Relaxed structures from a DFT study of the reaction N-Ta(NtBu)(NEt2)2* + NH3 + NH3 → N-Ta(NtBu)(NH2)(NEt2)* + HNEt2 + NH3 (co-reactant's ligand exchange; following N-H* + Ta(NtBu)(NEt2)3 → N-Ta(NtBu)(NEt2)2* + HNEt2; the grafted Ta is bonded to one NH of the surface) on β-Si3N4(0001) with 6.0 NH2 and 6.0 NH per nm²

They can include metastable forms, forms that only their symmetry keeps from distorting, and reference structures, such as a clean host or a free molecule. Many lattices were held, and may come from another functional. Learned potentials proposed many of the starting structures, and made any amorphous part.

A slab (12 C, 79 H, 74 N, 45 Si and 1 Ta atoms), relaxed in r2SCAN+rVV10 with the first 60 atoms held:
211
Lattice="13.1581 0 0 -6.5791 11.3953 0 0 0 27.5" pbc="T T F"
H 10.907 0.976 6
H 6.859 1.361 6
H 1.971 1.461 6
H 4.328 4.775 6
H 0.28 5.159 6
H 8.55 5.26 6
H -2.251 8.573 6
H 6.859 8.958 6
H 1.971 9.058 6
H 4.546 1.866 6.36
H -0.657 2.727 6.36
H 9.268 3.005 6.359
H -2.033 5.664 6.36
H 5.922 6.525 6.36
H 2.69 6.803 6.359
H 4.546 9.463 6.36
H -0.657 10.323 6.36
H -3.89 10.602 6.359
N 8.772 0 7.197
Si 10.487 0.212 7.197
Si 7.731 1.378 7.197
Si 1.52 2.207 7.197
N -0.203 2.392 7.197
N 4.609 2.426 7.197
N 8.752 2.779 7.197
N 2.193 3.798 7.197
Si 3.908 4.011 7.197
Si 1.152 5.177 7.197
Si 8.099 6.006 7.197
N -1.97 6.225 7.197
N 6.376 6.19 7.197
N 2.173 6.577 7.197
N -4.386 7.597 7.197
Si -2.672 7.809 7.197
Si 7.731 8.975 7.197
Si 1.52 9.804 7.197
N -0.203 9.989 7.197
N 4.609 10.023 7.197
N -4.406 10.375 7.197
N 4.386 0 8.649
N 10.985 1.02 8.649
N 1.97 1.372 8.649
N 6.782 1.406 8.649
Si 5.059 1.591 8.649
Si -1.152 2.42 8.649
Si 9.251 3.586 8.649
N -2.193 3.798 8.649
N 4.406 4.818 8.649
N 0.203 5.205 8.649
N 8.549 5.171 8.649
Si -1.52 5.39 8.649
Si 5.427 6.218 8.649
Si 2.672 7.384 8.649
N 4.386 7.597 8.649
N -2.173 8.617 8.649
N 1.97 8.969 8.649
N 6.782 9.003 8.649
Si 5.059 9.188 8.649
Si -1.152 10.017 8.649
Si -3.908 11.183 8.649
Si 10.491 0.2 10.098
Si 7.74 1.389 10.098
Si 1.505 2.21 10.1
N -0.219 2.395 10.094
N 4.613 2.412 10.095
N 8.76 2.792 10.095
N 2.192 3.801 10.133
Si 3.913 3.999 10.101
Si 1.158 5.191 10.103
Si 8.085 6.008 10.101
N -1.962 6.211 10.094
N 6.359 6.189 10.096
N 2.183 6.592 10.099
N -4.387 7.598 10.123
Si -2.666 7.796 10.099
Si 7.738 8.987 10.1
Si 1.506 9.802 10.107
N -0.218 9.988 10.094
N 4.613 10.008 10.095
N -4.401 10.391 10.094
N 2.193 11.393 10.124
N 10.991 1.004 11.547
N 6.793 1.421 11.546
N -2.167 8.598 11.547
N 1.954 1.379 11.556
Si 5.077 1.582 11.552
Si -1.169 2.412 11.552
Si 9.24 3.606 11.558
N 10.96 3.802 11.648
N 4.411 4.798 11.558
N 0.217 5.227 11.56
N 8.53 5.179 11.555
Si -1.507 5.389 11.559
Si 5.42 6.204 11.56
Si 2.669 7.402 11.561
N 1.948 8.97 11.571
N 6.793 9.017 11.552
Si 5.075 9.184 11.555
Si -1.164 10 11.554
Si -3.912 11.198 11.555
N -2.193 11.393 11.647
N 4.387 7.595 11.656
N -0.166 2.426 12.932
N 4.574 2.446 12.941
N 8.733 2.743 12.945
N 6.421 6.214 12.945
N -2.01 6.257 12.942
N -0.162 10.013 12.936
N 4.567 10.057 12.935
N -4.408 10.332 12.939
Si 10.474 0.236 13.01
Si 7.722 1.367 13.006
Si 1.525 2.214 13.008
Si 3.901 4.011 13.015
Si 1.144 5.16 13.021
Si 8.12 6.015 13.018
N 2.193 6.523 12.961
Si -2.682 7.829 13.015
Si 7.724 8.963 13.013
Si 1.531 9.827 13.031
N 8.772 0.011 13.132
N -4.385 7.603 13.148
N 2.195 3.797 13.179
H 9.492 2.684 13.627
H -0.512 3.092 13.624
H -2.447 5.63 13.62
H 3 6.381 13.576
H 6.099 6.909 13.622
H -3.64 10.261 13.611
H -0.512 10.685 13.619
H 4.21 1.815 13.651
H 4.209 9.432 13.654
H 1.975 8.005 14.328
N 10.871 1.132 14.424
N 6.754 1.239 14.434
N 2.015 1.364 14.448
N 4.335 4.916 14.424
N 0.139 5.082 14.423
N 8.692 5.207 14.434
N -2.276 8.74 14.408
N 6.751 8.88 14.434
H 1.652 0.415 14.488
H -0.559 5.808 14.523
N 1.99 9.022 14.5
H 11.846 1.312 14.62
H 8.384 4.259 14.601
H 5.316 5.132 14.551
H -1.315 8.953 14.627
H 6.061 9.611 14.553
H 6.167 2.021 14.69
H 10.371 0.803 15.245
H 7.304 0.896 15.218
H -2.864 8.626 15.224
H 1.729 1.878 15.277
H 3.913 4.571 15.278
H 0.642 4.935 15.289
H 8.655 5.77 15.275
H 7.331 8.787 15.269
H 3.583 0.558 15.631
H -1.506 11.347 15.838
H 3.676 7.142 15.903
H 0.077 7.5 15.987
H 5.388 7.459 15.982
H 8.693 2.374 16.245
N 4.18 0.076 16.308
H 6.087 10.865 16.27
Ta 2.349 9.416 16.427
C 4.467 7.497 16.582
H -3.639 9.921 16.83
N 4.188 8.889 16.95
N 2.186 11.154 16.909
N -4.388 9.236 17.007
H 4.354 0.73 17.066
H 6.525 1.376 17.097
H -2.104 7.416 17.102
C 0.048 7.487 17.082
H 11.32 0.142 17.191
H 10.186 2.117 17.155
C 9.097 2.172 17.241
H -1.442 9.055 17.252
H -5.178 9.781 17.337
C 5.626 10.903 17.261
H 4.774 5.531 17.434
H 0.148 6.429 17.376
C -1.303 8.011 17.551
N 1.193 8.249 17.572
H 6.122 8.862 17.713
C 5.239 9.515 17.745
C 8.517 0.868 17.809
C 4.554 6.549 17.77
H -4.087 8.672 17.796
H 8.851 3.017 17.893
C 7.008 1.046 18.019
H 6.33 11.372 17.958
H 6.556 0.098 18.327
H 3.611 6.54 18.32
H 5.35 6.845 18.459
H -1.408 7.954 18.638
H 6.813 1.799 18.79
H 4.942 9.572 18.804
C 1.288 8.368 19.027
H 10.234 0.4 19.067
C 9.162 0.584 19.174
H 2.263 8.815 19.258
H 1.874 6.307 19.428
H 0.531 9.072 19.411
H 2.125 11.099 19.632
H 0.159 6.625 19.701
C 1.161 7.052 19.789
H 9.026 1.433 19.851
H 1.354 7.223 20.851

A slab (12 C, 79 H, 74 N, 45 Si and 1 Ta atoms), relaxed in r2SCAN+rVV10 with the first 60 atoms held:
211
Lattice="13.1581 0 0 -6.5791 11.3953 0 0 0 27.5" pbc="T T F"
H 10.907 0.976 6
H 6.859 1.361 6
H 1.971 1.461 6
H 4.328 4.775 6
H 0.28 5.159 6
H 8.55 5.26 6
H -2.251 8.573 6
H 6.859 8.958 6
H 1.971 9.058 6
H 4.546 1.866 6.36
H -0.657 2.727 6.36
H 9.268 3.005 6.359
H -2.033 5.664 6.36
H 5.922 6.525 6.36
H 2.69 6.803 6.359
H 4.546 9.463 6.36
H -0.657 10.323 6.36
H -3.89 10.602 6.359
N 8.772 0 7.197
Si 10.487 0.212 7.197
Si 7.731 1.378 7.197
Si 1.52 2.207 7.197
N -0.203 2.392 7.197
N 4.609 2.426 7.197
N 8.752 2.779 7.197
N 2.193 3.798 7.197
Si 3.908 4.011 7.197
Si 1.152 5.177 7.197
Si 8.099 6.006 7.197
N -1.97 6.225 7.197
N 6.376 6.19 7.197
N 2.173 6.577 7.197
N -4.386 7.597 7.197
Si -2.672 7.809 7.197
Si 7.731 8.975 7.197
Si 1.52 9.804 7.197
N -0.203 9.989 7.197
N 4.609 10.023 7.197
N -4.406 10.375 7.197
N 4.386 0 8.649
N 10.985 1.02 8.649
N 1.97 1.372 8.649
N 6.782 1.406 8.649
Si 5.059 1.591 8.649
Si -1.152 2.42 8.649
Si 9.251 3.586 8.649
N -2.193 3.798 8.649
N 4.406 4.818 8.649
N 0.203 5.205 8.649
N 8.549 5.171 8.649
Si -1.52 5.39 8.649
Si 5.427 6.218 8.649
Si 2.672 7.384 8.649
N 4.386 7.597 8.649
N -2.173 8.617 8.649
N 1.97 8.969 8.649
N 6.782 9.003 8.649
Si 5.059 9.188 8.649
Si -1.152 10.017 8.649
Si -3.908 11.183 8.649
Si 10.491 0.199 10.098
Si 7.74 1.389 10.098
Si 1.506 2.21 10.1
N -0.219 2.394 10.094
N 4.614 2.413 10.094
N 8.762 2.791 10.096
N 2.192 3.801 10.131
Si 3.913 3.998 10.1
Si 1.159 5.192 10.101
Si 8.086 6.007 10.101
N -1.962 6.21 10.096
N 6.359 6.189 10.096
N 2.182 6.594 10.101
N -4.387 7.597 10.121
Si -2.666 7.796 10.097
Si 7.738 8.986 10.1
Si 1.507 9.803 10.108
N -0.217 9.988 10.093
N 4.613 10.007 10.096
N -4.402 10.39 10.093
N 2.193 11.393 10.124
N 10.991 1.003 11.547
N 6.793 1.422 11.545
N -2.168 8.601 11.544
N 4.383 -0.001 11.643
N 1.955 1.378 11.554
Si 5.076 1.584 11.552
Si -1.164 2.407 11.556
Si 9.242 3.603 11.56
N 4.408 4.801 11.556
N 0.218 5.223 11.557
N 8.534 5.176 11.553
Si -1.505 5.386 11.559
Si 5.418 6.205 11.559
Si 2.664 7.405 11.565
N 1.947 8.974 11.576
N 6.791 9.014 11.552
Si 5.074 9.183 11.558
Si -1.165 10.005 11.551
Si -3.914 11.199 11.553
N 10.964 3.797 11.654
N 4.385 7.595 11.66
N -0.157 2.412 12.937
N 4.573 2.448 12.939
N 8.727 2.747 12.949
N 6.422 6.206 12.942
N -2.004 6.257 12.943
N -0.171 10.015 12.936
N 4.571 10.056 12.941
N -4.414 10.33 12.937
Si 10.472 0.233 13.008
Si 7.715 1.369 13.01
Si 1.537 2.205 13.016
Si 3.902 4.013 13.012
Si 1.146 5.156 13.016
Si 8.121 6.01 13.016
N 2.182 6.528 12.965
Si -2.683 7.826 13.003
Si 7.725 8.957 13.011
Si 1.522 9.83 13.038
N 8.77 0.014 13.14
N -4.383 7.599 13.137
N 2.197 3.795 13.178
H 4.173 1.813 13.63
H 9.486 2.69 13.633
H -0.503 3.082 13.624
H -2.44 5.632 13.623
H 2.984 6.397 13.589
H 6.1 6.902 13.617
H -3.648 10.268 13.609
H -0.524 10.683 13.623
H 4.22 9.432 13.664
N 10.887 1.135 14.414
N 6.729 1.234 14.419
N 2.094 1.371 14.431
N 4.336 4.917 14.425
N 0.14 5.063 14.415
N 8.695 5.229 14.447
H 1.892 8.025 14.364
N -2.274 8.736 14.412
N 6.762 8.846 14.439
H 1.763 0.421 14.541
H 5.321 5.123 14.542
N 1.963 9.041 14.517
H 11.866 1.311 14.588
H 8.375 4.292 14.645
H -0.535 5.801 14.564
H -1.292 8.89 14.605
H 6.096 9.58 14.638
H 6.111 1.994 14.667
H 10.408 0.81 15.246
H 7.226 0.852 15.216
H -2.793 8.444 15.233
H 1.971 1.901 15.286
H 3.935 4.541 15.276
H 0.627 4.817 15.266
H 8.646 5.831 15.262
H 7.312 8.596 15.258
H 5.204 7.379 15.933
H 3.478 7.175 15.978
H 8.688 2.352 16.07
H -2.357 10.539 16.122
H 5.963 10.981 16.196
H 1.269 6.802 16.357
H -1.164 7.274 16.445
Ta 2.312 9.491 16.451
C 4.331 7.512 16.591
N 4.17 8.935 16.899
H 6.466 1.369 17.038
H 10.19 2.132 16.976
H -0.807 5.631 17.005
H -1.162 9.95 17.047
N 2.107 11.194 16.999
C 9.105 2.229 17.073
N -4.177 7.804 17.107
N -2.137 10.247 17.073
C -0.678 6.693 17.233
C 5.632 10.923 17.236
H 11.333 0.165 17.341
H -3.611 6.984 17.311
C 0.804 7.045 17.323
H -3.572 8.615 17.281
H 6.184 8.867 17.417
H 4.511 5.563 17.518
H 8.898 3.137 17.649
N 1.058 8.456 17.618
C 5.305 9.494 17.625
H -2.157 11.086 17.644
C 8.494 1.008 17.773
C 4.445 6.614 17.817
H 8.255 7.824 17.816
H 6.43 11.317 17.874
C 6.995 1.267 17.988
H 1.289 6.394 18.068
H -1.195 6.892 18.175
H 5.341 6.848 18.397
H 6.538 0.443 18.542
H 3.578 6.739 18.472
H 6.85 2.186 18.564
H 5.138 9.438 18.714
C 0.619 8.873 18.948
H 0.599 9.964 18.96
H 10.226 0.662 19.052
H -0.413 8.542 19.131
C 9.153 0.842 19.153
H 2.136 11.39 19.688
H 9.011 1.743 19.758
H 2.546 8.747 19.922
H 1.558 7.292 20.125
C 1.525 8.383 20.074
H 1.167 8.748 21.041

A slab (12 C, 73 H, 72 N, 45 Si and 1 Ta atoms), relaxed in r2SCAN+rVV10 with the first 60 atoms held:
203
Lattice="13.1581 0 0 -6.5791 11.3953 0 0 0 27.5" pbc="T T F"
H 10.907 0.976 6
H 6.859 1.361 6
H 1.971 1.461 6
H 4.328 4.775 6
H 0.28 5.159 6
H 8.55 5.26 6
H -2.251 8.573 6
H 6.859 8.958 6
H 1.971 9.058 6
H 4.546 1.866 6.36
H -0.657 2.727 6.36
H 9.268 3.005 6.359
H -2.033 5.664 6.36
H 5.922 6.525 6.36
H 2.69 6.803 6.359
H 4.546 9.463 6.36
H -0.657 10.323 6.36
H -3.89 10.602 6.359
N 8.772 0 7.197
Si 10.487 0.212 7.197
Si 7.731 1.378 7.197
Si 1.52 2.207 7.197
N -0.203 2.392 7.197
N 4.609 2.426 7.197
N 8.752 2.779 7.197
N 2.193 3.798 7.197
Si 3.908 4.011 7.197
Si 1.152 5.177 7.197
Si 8.099 6.006 7.197
N -1.97 6.225 7.197
N 6.376 6.19 7.197
N 2.173 6.577 7.197
N -4.386 7.597 7.197
Si -2.672 7.809 7.197
Si 7.731 8.975 7.197
Si 1.52 9.804 7.197
N -0.203 9.989 7.197
N 4.609 10.023 7.197
N -4.406 10.375 7.197
N 4.386 0 8.649
N 10.985 1.02 8.649
N 1.97 1.372 8.649
N 6.782 1.406 8.649
Si 5.059 1.591 8.649
Si -1.152 2.42 8.649
Si 9.251 3.586 8.649
N -2.193 3.798 8.649
N 4.406 4.818 8.649
N 0.203 5.205 8.649
N 8.549 5.171 8.649
Si -1.52 5.39 8.649
Si 5.427 6.218 8.649
Si 2.672 7.384 8.649
N 4.386 7.597 8.649
N -2.173 8.617 8.649
N 1.97 8.969 8.649
N 6.782 9.003 8.649
Si 5.059 9.188 8.649
Si -1.152 10.017 8.649
Si -3.908 11.183 8.649
Si 10.491 0.199 10.098
Si 7.74 1.388 10.098
Si 1.506 2.209 10.101
N -0.218 2.394 10.094
N 4.613 2.413 10.093
N 8.761 2.792 10.094
N 2.192 3.8 10.132
Si 3.912 3.998 10.1
Si 1.159 5.191 10.101
Si 8.086 6.007 10.102
N -1.962 6.21 10.096
N 6.359 6.19 10.095
N 2.183 6.593 10.099
N -4.387 7.597 10.129
Si -2.665 7.797 10.101
Si 7.738 8.987 10.1
Si 1.506 9.802 10.109
N -0.219 9.985 10.094
N 4.615 10.007 10.096
N -4.401 10.39 10.093
N 2.193 11.392 10.123
N 10.991 1.002 11.545
N 6.792 1.422 11.543
N 1.952 1.376 11.555
Si 5.076 1.583 11.552
Si -1.164 2.407 11.554
Si 9.243 3.601 11.558
N 4.409 4.8 11.556
N 0.217 5.224 11.555
N 8.533 5.176 11.555
Si -1.505 5.385 11.559
Si 5.417 6.205 11.557
Si 2.665 7.404 11.563
N -2.17 8.599 11.554
N 1.946 8.972 11.574
N 6.793 9.014 11.553
Si 5.073 9.183 11.556
Si -1.165 10.004 11.554
Si -3.912 11.199 11.553
N -2.195 11.394 11.641
N 10.964 3.798 11.65
N 4.385 7.595 11.657
N -0.159 2.414 12.935
N 4.573 2.447 12.937
N 8.735 2.736 12.942
N 6.422 6.214 12.94
N -2.01 6.253 12.942
N -0.17 10.015 12.938
N 4.564 10.054 12.938
N -4.406 10.324 12.936
Si 10.469 0.233 13.006
Si 7.715 1.364 13.007
Si 1.535 2.205 13.018
Si 3.902 4.011 13.012
Si 1.146 5.155 13.014
Si 8.119 6.007 13.019
N 2.184 6.524 12.961
Si -2.678 7.825 13.019
Si 7.728 8.959 13.009
Si 1.523 9.824 13.04
N 8.769 0.01 13.134
N 2.196 3.795 13.176
N -4.383 7.597 13.175
H 4.177 1.813 13.632
H 9.498 2.669 13.62
H -0.506 3.082 13.624
H -2.433 5.621 13.624
H 2.984 6.397 13.588
H 6.092 6.906 13.615
H 4.185 9.43 13.647
H -3.642 10.271 13.613
H -0.516 10.691 13.621
N 10.879 1.139 14.409
N 6.732 1.231 14.413
N 2.092 1.375 14.43
N 4.334 4.916 14.425
N 0.14 5.064 14.413
N 8.682 5.182 14.428
H 1.902 8.018 14.36
N -2.252 8.733 14.425
N 6.729 8.876 14.418
H 5.32 5.117 14.547
N 1.978 9.033 14.511
H 1.785 0.419 14.551
H 11.856 1.322 14.587
H 8.384 4.225 14.564
H -0.524 5.809 14.571
H -1.276 8.944 14.589
H 6.038 9.601 14.557
H 6.102 1.977 14.666
H 7.214 0.827 15.209
H 10.397 0.819 15.243
H 2 1.903 15.289
H 3.93 4.542 15.275
H 0.628 4.809 15.261
H 8.626 5.717 15.286
H -2.723 8.449 15.273
H 7.245 8.695 15.27
H 5.265 7.382 15.912
H 3.542 7.183 15.977
H 8.639 2.346 16.065
H 5.988 11.047 16.147
H 1.341 6.787 16.311
Ta 2.357 9.477 16.443
H -1.097 7.228 16.58
C 4.399 7.534 16.576
N 4.24 8.962 16.846
H 6.45 1.344 17.012
H 10.141 2.163 16.981
H -0.672 5.562 17.011
N 2.131 11.182 16.973
C 9.053 2.227 17.069
C 5.664 10.976 17.188
H 11.35 0.198 17.301
C -0.549 6.609 17.296
C 0.928 6.991 17.308
H 6.258 8.924 17.37
H 4.548 5.604 17.548
N 1.173 8.396 17.632
C 5.366 9.538 17.572
H 8.815 3.124 17.651
C 8.475 0.983 17.755
C 4.521 6.664 17.821
H 6.453 11.384 17.827
C 6.965 1.186 17.961
H 1.466 6.326 18.004
H -1.004 6.731 18.282
H 6.518 0.314 18.443
H 5.438 6.885 18.373
H 3.673 6.829 18.491
H 6.786 2.061 18.594
H 5.202 9.476 18.66
C 0.655 8.812 18.932
H 10.215 0.692 19.036
H -0.428 8.636 18.986
H 0.792 9.89 19.005
C 9.136 0.831 19.135
H 8.958 1.722 19.746
H 2.152 11.361 19.667
H 1.195 7.057 20.118
C 1.341 8.141 20.116
H 2.417 8.339 20.097
H 0.937 8.528 21.056

A slab (8 C, 65 H, 72 N, 45 Si and 1 Ta atoms), relaxed in r2SCAN+rVV10 with the first 60 atoms held:
191
Lattice="13.1581 0 0 -6.5791 11.3953 0 0 0 27.5" pbc="T T F"
H 10.907 0.976 6
H 6.859 1.361 6
H 1.971 1.461 6
H 4.328 4.775 6
H 0.28 5.159 6
H 8.55 5.26 6
H -2.251 8.573 6
H 6.859 8.958 6
H 1.971 9.058 6
H 4.546 1.866 6.36
H -0.657 2.727 6.36
H 9.268 3.005 6.359
H -2.033 5.664 6.36
H 5.922 6.525 6.36
H 2.69 6.803 6.359
H 4.546 9.463 6.36
H -0.657 10.323 6.36
H -3.89 10.602 6.359
N 8.772 0 7.197
Si 10.487 0.212 7.197
Si 7.731 1.378 7.197
Si 1.52 2.207 7.197
N -0.203 2.392 7.197
N 4.609 2.426 7.197
N 8.752 2.779 7.197
N 2.193 3.798 7.197
Si 3.908 4.011 7.197
Si 1.152 5.177 7.197
Si 8.099 6.006 7.197
N -1.97 6.225 7.197
N 6.376 6.19 7.197
N 2.173 6.577 7.197
N -4.386 7.597 7.197
Si -2.672 7.809 7.197
Si 7.731 8.975 7.197
Si 1.52 9.804 7.197
N -0.203 9.989 7.197
N 4.609 10.023 7.197
N -4.406 10.375 7.197
N 4.386 0 8.649
N 10.985 1.02 8.649
N 1.97 1.372 8.649
N 6.782 1.406 8.649
Si 5.059 1.591 8.649
Si -1.152 2.42 8.649
Si 9.251 3.586 8.649
N -2.193 3.798 8.649
N 4.406 4.818 8.649
N 0.203 5.205 8.649
N 8.549 5.171 8.649
Si -1.52 5.39 8.649
Si 5.427 6.218 8.649
Si 2.672 7.384 8.649
N 4.386 7.597 8.649
N -2.173 8.617 8.649
N 1.97 8.969 8.649
N 6.782 9.003 8.649
Si 5.059 9.188 8.649
Si -1.152 10.017 8.649
Si -3.908 11.183 8.649
Si 10.492 0.2 10.1
Si 7.739 1.39 10.099
Si 1.505 2.208 10.102
N -0.219 2.394 10.095
N 4.614 2.413 10.094
N 8.761 2.793 10.096
N 2.192 3.8 10.133
Si 3.913 3.998 10.1
Si 1.158 5.19 10.101
Si 8.087 6.007 10.102
N -1.962 6.211 10.095
N 6.361 6.19 10.094
N 2.182 6.591 10.096
N -4.386 7.597 10.131
Si -2.665 7.797 10.102
Si 7.738 8.987 10.101
Si 1.506 9.804 10.102
N -0.219 9.987 10.093
N 4.617 10.009 10.095
N -4.401 10.391 10.095
N 2.193 11.394 10.123
N 6.793 1.423 11.545
N 4.384 0.001 11.644
N 10.993 1.002 11.55
N 1.952 1.378 11.557
Si 5.077 1.587 11.554
Si -1.163 2.407 11.557
Si 9.243 3.601 11.561
N 4.41 4.802 11.555
N 0.215 5.223 11.557
N 8.533 5.177 11.557
Si -1.507 5.384 11.557
Si 5.418 6.205 11.555
Si 2.666 7.403 11.557
N -2.17 8.601 11.556
N 1.949 8.972 11.56
N 6.794 9.014 11.557
Si 5.074 9.182 11.554
Si -1.165 10.007 11.552
Si -3.913 11.201 11.556
N 10.963 3.796 11.652
N 4.386 7.594 11.652
N -0.157 2.416 12.938
N 4.571 2.452 12.938
N 8.735 2.735 12.946
N 6.426 6.222 12.936
N -2.017 6.252 12.938
N -0.164 10.019 12.931
N 4.564 10.05 12.934
N -4.406 10.325 12.941
Si 10.476 0.229 13.011
Si 7.714 1.362 13.012
Si 1.537 2.209 13.02
Si 3.902 4.019 13.014
Si 1.142 5.157 13.018
Si 8.122 6.01 13.02
N 2.184 6.522 12.951
Si -2.677 7.827 13.021
Si 7.725 8.961 13.017
Si 1.529 9.828 13.018
N 8.774 0.01 13.138
N 2.196 3.8 13.184
N -4.384 7.601 13.185
H 4.172 1.818 13.63
H 9.495 2.674 13.628
H -0.508 3.078 13.631
H -2.434 5.62 13.622
H 2.982 6.408 13.581
H 6.086 6.9 13.619
H 4.197 9.424 13.648
H -3.643 10.275 13.619
H -0.507 10.698 13.613
H 1.814 7.994 14.311
N 10.9 1.11 14.428
N 6.724 1.223 14.411
N 2.103 1.381 14.429
N 4.353 4.933 14.416
N 0.135 5.085 14.419
N 8.682 5.182 14.429
N -2.231 8.724 14.431
N 6.724 8.897 14.436
H 5.343 5.116 14.523
N 1.983 8.998 14.462
H 1.794 0.427 14.56
H 11.881 1.286 14.6
H 8.383 4.226 14.565
H -0.527 5.838 14.558
H -1.248 8.922 14.567
H 6.086 9.672 14.573
H 6.087 1.963 14.665
H 7.181 0.791 15.207
H 10.424 0.771 15.257
H 2.03 1.916 15.285
H 3.953 4.578 15.276
H 0.628 4.862 15.273
H 8.631 5.716 15.287
H -2.661 8.395 15.286
H 7.263 8.726 15.278
H 2.428 6.452 15.916
H 8.464 2.294 16.08
H 4.719 8.37 16.31
Ta 2.246 9.399 16.398
N 4.161 9.046 16.821
H 10.004 2.026 16.91
N 1.916 11.091 16.907
C 2.339 6.234 16.987
H 6.278 1.233 17.138
C 8.925 2.123 17.056
H 2.34 5.144 17.091
H 0.191 6.325 17.116
N 0.946 8.251 17.397
H 4.765 9.622 17.392
H 3.227 6.621 17.494
H -0.504 9.747 17.497
C 1.067 6.811 17.58
H -1.133 8.106 17.592
C 8.347 0.875 17.735
H 8.749 3.005 17.681
C -0.314 8.763 17.934
C 6.863 1.109 18.053
H 6.454 0.261 18.608
H 1.03 6.552 18.649
H 6.741 2.009 18.664
H 10.17 0.479 18.842
C 9.109 0.643 19.048
C -0.351 8.866 19.455
H 2.14 11.157 19.564
H 9.016 1.508 19.714
H -1.305 9.285 19.788
H 0.452 9.518 19.808
H -0.232 7.892 19.934
